{"compound": "baddeleyite (zirconium dioxide)", "system": "Ge–La complex (GeZr–LaZr), charge 0, spin 1/2, about C1 symmetry, nucleus: Zr with 7 O at 2.02 to 2.37 Å, 2.13 Å from the atom with the most spin", "method": "HSE06 hybrid DFT", "remark": "a lower, rearranged state exists; the isotropic part is numerically unsure by about 3 MHz; the isotropic part lacks core polarization", "⁹¹Zr principal hyperfine coupling constant of smallest magnitude [MHz]": 12.3, "zirconium-91 principal hyperfine coupling (intermediate in magnitude) [MHz]": 13.9, "zirconium-91 principal hyperfine coupling (largest in magnitude) [MHz]": 14.9}